Crystal	Symmetry	Theory	Density of states within about 0.2 eV of the Fermi energy [states/eV per atom]
tetragonal Nb<sub>5</sub>Mo<sub>3</sub>	P4/mmm	vdW-DF2	0.908